Computed values

Crystal; Space group; Case; Method; Remark; Result; measured
triclinic AuPSeS; P1, No. 1; -; rev-vdW-DF2; doubtful: it includes the strain energy of another functional's geometry; formation energy per atom -0.08 eV per atom; -
Na3As-type lithium phosphide; -; -; HSE06; -; computed E_g 1.28 eV; -
tetragonal Cs4GaI5; I4, No. 79; -; PBEsol; -; computed lowest direct band-gap energy E_dir 3.250 eV; -
PdTe2; P-3m1; +2% uniaxial strain along [11-20]; HSE06; -; softest optical mode frequency at q = 0 (negative if unstable) 53.51 cm^-1; -
cubic MoPt3; Pm-3m, No. 221; -; PBEsol+DMFT; -; "largest persistent d-electron local moment in the paramagnet 0.843 μB; max. d-shell μ_inst 2.000 μB; ratio of the quasiparticle effective mass to the band mass 1.405"; -
sphalerite (zinc(II) sulfide); -; +2% uniaxial strain along [001], other dimensions held; PBEsol; -; static dielectric constant ε_0 9.2; unstrained ZnS (β, F-43m): static permittivity 8.6 (300 K)
cubic TiRuCoGa; F-43m, No. 216; -; PBEsol; -; volume per atom 12.8 Å3/atom; -
rhombohedral Sr2SeTe; R-3m, No. 166; -; HSEsol; -; computed E_g 2.35 eV; -